compound; case; method; remark; result
a regular Si-Si bond near the interface of SiO2 on relaxed Si0.5Ge0.5(001); 0.7 Å into the Si0.5Ge0.5 from interface 2, total charge 0, reaction: Si-Si + H2 → Si-H + H-Si; r²SCAN + transition-state theory with a kT/h prefactor; "one path at one site in one model; not checked against measurements"; "log10 kf (kf in s⁻¹, ZPE-corrected) at 125 °C -12.1; log10 kf (kf in s⁻¹, ZPE-corrected) at 400 °C -1.6; log10 kr (s⁻¹, ZPE-corrected, T = 125 °C) 0.0; log10 kr (s⁻¹, ZPE-corrected, T = 400 °C) 5.5"
an O vacancy near the interface of amorphous Al2O3 on monolayer MoS2; 2.1 Å into the amorphous Al2O3 from interface 1, total charge +1, reaction: H in the O vacancy → the vacancy + H on a nearby anion; r²SCAN+rVV10 + transition-state theory with a kT/h prefactor; "one path at one site in one model; an end point may not be fully relaxed; may include a change elsewhere in the stack; the path dips below its start; not checked against measurements"; "log10 kf (kf in s⁻¹, ZPE-corrected) at 125 °C -16.4; log10 kf (kf in s⁻¹, ZPE-corrected) at 400 °C -4.2"
Ge dangling bond back-bonded to three Ge atoms near the HfO₂/Ge(001) interface; 0.6 Å into the Ge from interface 1, the upper (001) face of Ge against HfO2, total charge 0, reaction: Ge-H → H in one of that atom's back bonds; RPBE + transition-state theory with a kT/h prefactor; "one path at one site in one model; the bonds that change differ from those named; the reactants have a lower arrangement; not checked against measurements"; "log10 kf (kf in s⁻¹, ZPE-corrected) at 125 °C 11.0; log10 kf (kf in s⁻¹, ZPE-corrected) at 400 °C 12.0"
regular Si-O bond near the interface of HfO2/nitrided SiO2 on Si(001); 1.4 Å into the amorphous SiO2 from interface 2, the first interface of SiO2 with HfO2, total charge 0, reaction: Si-O + H2 → Si-H + H-O; HISS + transition-state theory with a kT/h prefactor; "one path at one site in one model; an end point may not be fully relaxed; the reactants have a lower arrangement; not checked against measurements"; "log10 kf (kf in s⁻¹, ZPE-corrected) at 125 °C -15.7; log10 kf (kf in s⁻¹, ZPE-corrected) at 400 °C -3.8"
near-interface Si-O bond (regular, non-defective) in SiO₂ on polar-face 4H-SiC; 1.7 Å into the amorphous SiO2 from interface 1, the Si face, (0001), of 4H-SiC against SiO2, total charge 0, reaction: among the atoms of Si-O + HF, a step that breaks F-H and forms Si-F and O-H; r²SCAN + transition-state theory with a kT/h prefactor; "one path at one site in one model; a more direct path may be much lower; not checked against measurements"; "log10 kf (kf in s⁻¹, ZPE-corrected) at 125 °C 0.0; log10 kf (kf in s⁻¹, ZPE-corrected) at 400 °C 5.5"
SiO2 on Si0.75Ge0.25(110) strained to Si; Si dangling bond (backed by three Si, a centre of the Pb family) near the interface, 0.7 Å into the Si0.75Ge0.25 from interface 2, total charge -1, reaction: Si-H + H in a bond of the channel → bare Si + H2; HISS + transition-state theory with a kT/h prefactor; "one path at one site in one model; the bonds that change differ from those named; a higher saddle may be missing; a lower spin state wasn't relaxed; the same calculation in HSE06 missed its lab check"; "log10 kf (kf in s⁻¹, ZPE-corrected) at 125 °C 0.4; log10 kf (kf in s⁻¹, ZPE-corrected) at 400 °C 5.7; log10 kr (s⁻¹, ZPE-corrected, T = 125 °C) -2.3; log10 kr (s⁻¹, ZPE-corrected, T = 400 °C) 4.2"
threefold-coordinated Ga atom with one dangling bond and three N neighbours, near the interface between SiO₂ and the polar faces of Al₀.₂₅Ga₀.₇₅N; 0.6 Å into the Al0.25Ga0.75N from interface 1, the metal face, (0001), of Al0.25Ga0.75N against SiO2, total charge 0, reaction: among the atoms of Ga• + NH3, a step that breaks N-H and forms Ga-H; HSE06 + transition-state theory with a kT/h prefactor; "one path at one site in one model; a more direct path may be much lower; not checked against measurements"; "log10 kf (kf in s⁻¹, ZPE-corrected) at 125 °C -3.5; log10 kf (kf in s⁻¹, ZPE-corrected) at 400 °C 3.4"
Al₂O₃/In₀.₅Ga₀.₅As(110) interface with a nearby oxygen vacancy; 2.3 Å into the amorphous Al2O3 from interface 1, the upper (110) face of In0.5Ga0.5As against Al2O3, total charge +1, reaction: H in the O vacancy → the vacancy + H on a nearby anion; r²SCAN + transition-state theory with a kT/h prefactor; "one path at one site in one model; not checked against measurements"; "log10 kf (kf in s⁻¹, ZPE-corrected) at 125 °C -14.2; log10 kf (kf in s⁻¹, ZPE-corrected) at 400 °C -2.9; log10 kr (s⁻¹, ZPE-corrected, T = 125 °C) 3.0; log10 kr (s⁻¹, ZPE-corrected, T = 400 °C) 7.3"
an O vacancy near the interface of amorphous La2O3 on amorphous SiO2; 0.8 Å into the amorphous La2O3 from interface 2, total charge +1, reaction: H in the O vacancy → the vacancy + H on a nearby anion; r²SCAN + transition-state theory with a kT/h prefactor; "one path at one site in one model; not checked against measurements"; "log10 kf (kf in s⁻¹, ZPE-corrected) at 125 °C -4.4; log10 kf (kf in s⁻¹, ZPE-corrected) at 400 °C 2.9; log10 kr (s⁻¹, ZPE-corrected, T = 125 °C) 9.8; log10 kr (s⁻¹, ZPE-corrected, T = 400 °C) 11.3"
an O vacancy near the interface of orthorhombic Hf0.5Zr0.5O2(100) on amorphous Al2O3; 5.9 Å into the orthorhombic Hf0.5Zr0.5O2 from interface 1, total charge +1, reaction: H in the O vacancy → the vacancy + H on a nearby anion; r²SCAN + transition-state theory with a kT/h prefactor; "one path at one site in one model; not checked against measurements"; "log10 kf (kf in s⁻¹, ZPE-corrected) at 125 °C -24.8; log10 kf (kf in s⁻¹, ZPE-corrected) at 400 °C -9.2"
silicon dangling bond back-bonded to three oxygen atoms near the interface of SiO₂ with Si(110); 4.3 Å into the amorphous SiO2 from interface 2, total charge 0, reaction: Si-H + H′2 → Si-H′ + HH′; RPBE + transition-state theory with a kT/h prefactor; "one path at one site in one model; the same calculation in HSE06 missed its lab check"; "log10 kf (kf in s⁻¹, ZPE-corrected) at 125 °C -16.8; log10 kf (kf in s⁻¹, ZPE-corrected) at 400 °C -4.4; log10 kr (s⁻¹, ZPE-corrected, T = 125 °C) -18.7; log10 kr (s⁻¹, ZPE-corrected, T = 400 °C) -5.5"
As DB with three Ga back bonds near the HfO₂/(110) GaAs interface; 1.2 Å into the GaAs from interface 2, the lower (110) face of GaAs against HfO2, total charge 0, reaction: As• + NH3 → As-NH2 + H; HSE06 + transition-state theory with a kT/h prefactor; "one path at one site in one model; the released atom ends up bonded, not free; not checked against measurements"; "log10 kf (kf in s⁻¹, ZPE-corrected) at 125 °C -13.9; log10 kf (kf in s⁻¹, ZPE-corrected) at 400 °C -2.7; log10 kr (s⁻¹, ZPE-corrected, T = 125 °C) 8.8; log10 kr (s⁻¹, ZPE-corrected, T = 400 °C) 10.7"
regular Si-O bond near the HfO₂(100) (orthorhombic)/SiO₂ (amorphous) interface; 0.6 Å into the amorphous SiO2 from interface 1, total charge 0, reaction: among the atoms of Si-O + H2O, a step that breaks Hf-O, Hf-O and O-H and forms Hf-O and O-H; r²SCAN + transition-state theory with a kT/h prefactor; "one path at one site in one model; a more direct path may be much lower; not checked against measurements"; "log10 kf (kf in s⁻¹, ZPE-corrected) at 125 °C -9.6; log10 kf (kf in s⁻¹, ZPE-corrected) at 400 °C -0.2; log10 kr (s⁻¹, ZPE-corrected, T = 125 °C) 9.1; log10 kr (s⁻¹, ZPE-corrected, T = 400 °C) 10.9"
Ge dangling bond backed by two Si and one Ge near the interface of SiO₂ on relaxed Si₀.₂₅Ge₀.₇₅(001); 0.9 Å into the Si0.25Ge0.75 from interface 1, total charge 0, reaction: Ge-H + H′2 → Ge-H′ + HH′; HSE06 + transition-state theory with a kT/h prefactor; "one path at one site in one model; this method missed its lab check"; "log10 kf (kf in s⁻¹, ZPE-corrected) at 125 °C -24.7; log10 kf (kf in s⁻¹, ZPE-corrected) at 400 °C -9.1"
V_O near the SiO₂/GaN interface on the polar faces of GaN; 1.2 Å into the amorphous SiO2 from interface 1, the Ga face, (0001), of GaN against SiO2, total charge 0, reaction: the O vacancy + H2 → 2 H on its cations; HISS + transition-state theory with a kT/h prefactor; "one path at one site in one model; not checked against measurements"; "log10 kf (kf in s⁻¹, ZPE-corrected) at 125 °C -7.7; log10 kf (kf in s⁻¹, ZPE-corrected) at 400 °C 1.0; log10 kr (s⁻¹, ZPE-corrected, T = 125 °C) -23.0; log10 kr (s⁻¹, ZPE-corrected, T = 400 °C) -8.1"
germanium dangling bond back-bonded to three oxygen atoms near the interface of GeO₂ with Ge(001); 3.7 Å into the amorphous GeO2 from interface 2, total charge 0, reaction: Ge• + H2O → Ge-OH + H; HSE06 + transition-state theory with a kT/h prefactor; "one path at one site in one model; the released atom ends up bonded, not free; the reactants have a lower arrangement; not checked against measurements"; "log10 kf (kf in s⁻¹, ZPE-corrected) at 125 °C -6.1; log10 kf (kf in s⁻¹, ZPE-corrected) at 400 °C 1.9"
an O vacancy near the interface of HfO2/SiO2 on Si0.5Ge0.5(001) strained to Si; 0.7 Å into the amorphous SiO2 from interface 1, the upper (001) face of Si0.5Ge0.5 against SiO2, total charge 0, reaction: Si-Si + H2O → Si-OH + H-Si; r²SCAN+rVV10 + transition-state theory with a kT/h prefactor; "one path at one site in one model; not checked against measurements"; "log10 kf (kf in s⁻¹, ZPE-corrected) at 125 °C 4.4; log10 kf (kf in s⁻¹, ZPE-corrected) at 400 °C 8.1; log10 kr (s⁻¹, ZPE-corrected, T = 125 °C) -12.8; log10 kr (s⁻¹, ZPE-corrected, T = 400 °C) -2.0"
oxygen vacancy (V_O) close to the interface between amorphous La₂O₃ and amorphous HfO₂; 1.3 Å into the amorphous HfO2 from interface 1, total charge +1, reaction: H in the O vacancy → the vacancy + H on a nearby anion; r²SCAN + transition-state theory with a kT/h prefactor; "one path at one site in one model; not checked against measurements"; "log10 kf (kf in s⁻¹, ZPE-corrected) at 125 °C -18.4; log10 kf (kf in s⁻¹, ZPE-corrected) at 400 °C -5.4"
N DB with three Ga back bonds near the HfO₂/(0001) GaN interface; 1.2 Å into the GaN from interface 2, the N face, (000-1), of GaN against HfO2, total charge 0, reaction: N-H → bare N + H on a nearby anion; HSE06 + transition-state theory with a kT/h prefactor; "one path at one site in one model; not checked against measurements"; "log10 kf (kf in s⁻¹, ZPE-corrected) at 125 °C -10.9; log10 kf (kf in s⁻¹, ZPE-corrected) at 400 °C -0.9; log10 kr (s⁻¹, ZPE-corrected, T = 125 °C) 8.7; log10 kr (s⁻¹, ZPE-corrected, T = 400 °C) 10.6"
dangling bond on an As atom back-bonded to two Ga atoms close to the As-terminated GaAs(001)/Al₂O₃ interface; 0.7 Å into the GaAs from interface 1, the upper As-terminated (001) face of GaAs against Al2O3, total charge 0, reaction: among the atoms of As• + NH3, a step that breaks As-As, Al-N and N-H and forms As-N, As-H and Al-N; RPBE + transition-state theory with a kT/h prefactor; "one path at one site in one model; a more direct path may be much lower; not checked against measurements"; "log10 kf (kf in s⁻¹, ZPE-corrected) at 125 °C -13.6; log10 kf (kf in s⁻¹, ZPE-corrected) at 400 °C -2.6; log10 kr (s⁻¹, ZPE-corrected, T = 125 °C) -6.4; log10 kr (s⁻¹, ZPE-corrected, T = 400 °C) 1.7"
a Ga dangling bond (backed by two Sb and one O) near the interface of Al2O3 on Ga-terminated GaSb(001); 0.2 Å into the GaSb from interface 1, the upper cation-terminated (001) face of GaSb against Al2O3, total charge 0, reaction: Ga• + H2O → Ga-OH + H; HSE06 + transition-state theory with a kT/h prefactor; "one path at one site in one model; the released atom ends up bonded, not free; more than one step, with one saddle converged; the reactants have a lower arrangement; not checked against measurements"; "log10 kf (kf in s⁻¹, ZPE-corrected) at 125 °C 8.7; log10 kf (kf in s⁻¹, ZPE-corrected) at 400 °C 10.7"
regular Ga–O bond near the a-SiO₂/β-Ga₂O₃(2̄01) interface; 0.0 Å into the β-Ga2O3 from interface 1, total charge 0, reaction: Ga-O + HF → Ga-F + H-O; r²SCAN + transition-state theory with a kT/h prefactor; "one path at one site in one model; a route with other bond changes is lower; may include a change elsewhere in the stack; not checked against measurements"; "log10 kf (kf in s⁻¹, ZPE-corrected) at 125 °C -0.1; log10 kf (kf in s⁻¹, ZPE-corrected) at 400 °C 5.4; log10 kr (s⁻¹, ZPE-corrected, T = 125 °C) 1.4; log10 kr (s⁻¹, ZPE-corrected, T = 400 °C) 6.4"
In dangling-bond defect (two In–P back bonds, one In–O) in the interfacial region of Al₂O₃ on In-terminated InP(001); 0.5 Å into the InP from interface 1, the upper cation-terminated (001) face of InP against Al2O3, total charge 0, reaction: In• + HCl → In-Cl + H; HISS + transition-state theory with a kT/h prefactor; "one path at one site in one model; the released atom ends up bonded, not free; a higher saddle may be missing; not checked against measurements"; "log10 kf (kf in s⁻¹, ZPE-corrected) at 125 °C 3.6; log10 kf (kf in s⁻¹, ZPE-corrected) at 400 °C 7.6"
N-Si2Ga dangling bond near the polar Al₀.₂₅Ga₀.₇₅N/Si₃N₄ interfaces; 1.4 Å into the amorphous Si3N4 from interface 1, the metal face, (0001), of Al0.25Ga0.75N against Si3N4, total charge 0, reaction: N-H + H′2 → N-H′ + HH′; r²SCAN+rVV10 + transition-state theory with a kT/h prefactor; "one path at one site in one model; more than one step, with one saddle converged; not checked against measurements"; "log10 kf (kf in s⁻¹, ZPE-corrected) at 125 °C -6.4; log10 kf (kf in s⁻¹, ZPE-corrected) at 400 °C 1.7; log10 kr (s⁻¹, ZPE-corrected, T = 125 °C) -6.4; log10 kr (s⁻¹, ZPE-corrected, T = 400 °C) 1.7"